{"formula": "wz-AlN:Ca,Hf with 16.7% Ca and 16.7% Hf as percentages of all cation sites", "case": "(0001) film, +2% biaxial strain, one Al32Ca8Hf8N48 SQS, single-domain", "xc": "DFT-PBEsol", "remark": "the same calculation in r2SCAN+rVV10 missed its lab check", "piezoelectric constant d33,f of a clamped film (along its normal) [pm/V]": 14.34}
{"formula": "wz-GaN:Mg,Ti with 8.33% Mg and 8.33% Ti as percentages of all cation sites", "case": "(0001) film, -2% biaxial strain, one Ga40Mg4Ti4N48 SQS, single-domain", "xc": "r2SCAN+rVV10", "remark": "this method missed its lab check", "piezoelectric constant d33,f of a clamped film (along its normal) [pm/V]": 1.74}
{"formula": "wz-AlN:Ca,Si with 16.7% Ca and 16.7% Si as percentages of all cation sites", "case": "(0001) film, -2% biaxial strain, one Al32Ca8Si8N48 SQS, single-domain", "xc": "DFT-r2SCAN", "remark": "the same calculation in r2SCAN+rVV10 missed its lab check; functionals disagree widely", "piezoelectric constant d33,f of a clamped film (along its normal) [pm/V]": 0.93}
{"formula": "Lu-substituted polar orthorhombic ZrO2 with Lu on 12.5% of cation sites and 3.12% of the O sites vacant to compensate it", "case": "cell and ions relaxed to zero stress, single Zr28Lu4O62 SQS cell, single-domain state, 1 along the long axis, 3 along P measured from the fluorite phase", "xc": "DFT-HSE06", "remark": "not checked against measurements; the polar phase is strongly distorted; functionals disagree widely", "piezoelectric constant d33,f of a clamped film (along c) [pm/V]": -0.56}
{"formula": "Sc-substituted polar orthorhombic ZrO2 with Sc on 6.25% of cation sites and 1.56% of the O sites vacant to compensate it", "case": "coherently strained (001) film, +3% biaxial, disorder represented by one Zr30Sc2O63 quasirandom cell, single ferroelectric domain, 1-axis long, 3-axis parallel to the fluorite-referenced polarization", "xc": "DFT (LDA)", "remark": "not checked against measurements", "piezoelectric constant d33,f of a clamped film (along its normal) [pm/V]": -7.47}
{"formula": "w-AlN:Sc with Sc at 50% of cation sites", "case": "(0001) film, +2% biaxial strain, one Al24Sc24N48 SQS, single-domain", "xc": "DFT-r2SCAN", "remark": "not checked against measurements", "piezoelectric constant d33,f of a clamped film (along its normal) [pm/V]": 41.43}
{"formula": "w-ZnO:Be with Be at 8.33% of cation sites", "case": "(0001) film, +2% biaxial strain, one Zn44Be4O48 SQS, single-domain", "xc": "DFT (LDA)", "remark": "the same calculation in r2SCAN+rVV10 missed its lab check", "piezoelectric constant d33,f of a clamped film (along its normal) [pm/V]": 7.47}
{"formula": "w-ZnO:Mg with Mg at 16.7% of cation sites", "case": "(0001) film, -2% biaxial strain, one Zn40Mg8O48 SQS, single-domain", "xc": "r2SCAN+rVV10", "remark": "this method missed its lab check", "piezoelectric constant d33,f of a clamped film (along its normal) [pm/V]": 4.37}
{"formula": "Be-substituted polar orthorhombic Hf0.5Zr0.5O2 with Be on 3.12% of cation sites and 1.56% of the O sites vacant to compensate it", "case": "coherently strained (001) film, -2% biaxial, disorder represented by one Zr16Hf15BeO63 quasirandom cell, single ferroelectric domain, 1-axis long, 3-axis parallel to the fluorite-referenced polarization", "xc": "DFT-r2SCAN", "remark": "not checked against measurements; functionals disagree widely", "piezoelectric constant d33,f of a clamped film (along its normal) [pm/V]": -1.78}
{"formula": "polar orthorhombic HfO2 (space group Pca2_1) with 6.25% of the cations replaced by La and 6.25% by Nb", "case": "coherently strained (001) film, -2% biaxial, disorder represented by one Hf28La2Nb2O64 quasirandom cell, single ferroelectric domain, 1-axis long, 3-axis parallel to the fluorite-referenced polarization", "xc": "DFT-PBEsol", "remark": "not checked against measurements", "piezoelectric constant d33,f of a clamped film (along its normal) [pm/V]": -2.33}
{"formula": "polar orthorhombic (Pca21) HfO2", "case": "(001) film at -2% biaxial strain, single domain, axis 1 the long one and 3 along the polarization as counted from fluorite", "xc": "DFT-PBEsol", "remark": "not checked against measurements", "piezoelectric constant d33,f of a clamped film (along its normal) [pm/V]": -1.77}
{"formula": "Sc-substituted polar orthorhombic HfO2 with Sc on 6.25% of cation sites and 1.56% of the O sites vacant to compensate it", "case": "coherently strained (001) film, -2% biaxial, disorder represented by one Hf30Sc2O63 quasirandom cell, single ferroelectric domain, 1-axis long, 3-axis parallel to the fluorite-referenced polarization", "xc": "DFT-r2SCAN", "remark": "not checked against measurements", "piezoelectric constant d33,f of a clamped film (along its normal) [pm/V]": -1.20}
{"formula": "wurtzite AlN with Gd on 16.7% of the cation sites", "case": "(0001) film at 0% biaxial strain, one quasi-random Al40Gd8N48 cell, single domain", "xc": "DFT (LDA)", "remark": "the same calculation in r2SCAN+rVV10 missed its lab check", "piezoelectric constant d33,f of a clamped film (along its normal) [pm/V]": 6.11}
{"formula": "Pca2₁ ZrO2 with an uncompensated oxygen-vacancy concentration of 3.12% of the O sublattice", "case": "(111) layer strained 0% along both in-plane axes, Zr32O62 cell, single ferroelectric domain, long axis labeled 1, polarized along axis 3 relative to the fluorite structure", "xc": "DFT-r2SCAN", "remark": "not checked against measurements", "piezoelectric constant d33,f of a clamped film (along its normal) [pm/V]": -2.22}
{"formula": "wz-GaN:Zn,Ti with 8.33% Zn and 8.33% Ti as percentages of all cation sites", "case": "(0001) film, 0% biaxial strain, one Ga40Zn4Ti4N48 SQS, single-domain", "xc": "DFT (LDA)", "remark": "the same calculation in r2SCAN+rVV10 missed its lab check", "piezoelectric constant d33,f of a clamped film (along its normal) [pm/V]": 2.62}
{"formula": "polar orthorhombic (Pca21) Hf0.5Zr0.5O2 with Ce on 6.25% of the cation sites", "case": "(111) film at -1% biaxial strain, one quasi-random Hf15Zr15Ce2O64 cell, single domain, axis 1 the long one and 3 along the polarization as counted from fluorite", "xc": "DFT-PBEsol", "remark": "not checked against measurements", "piezoelectric constant d33,f of a clamped film (along its normal) [pm/V]": -3.03}